Computed values

elementary step CH3CH2CH2C* + * → CH3CH2CHC* + H* on CoSi2(111) with Si termination by harmonic transition-state theory on r²SCAN+rVV10//rev-vdW-DF2 (remark: the same calculation in rev-vdW-DF2 missed its lab check on barriers) → log10 of the forward rate constant in s⁻¹ (200 °C) 5.8, log10 of the forward rate constant in s⁻¹ (300 °C) 7.1, log10 of the forward rate constant in s⁻¹ (400 °C) 8.0, log10 of the backward rate constant in s⁻¹ (300 °C, per site at unit coverages) 4.4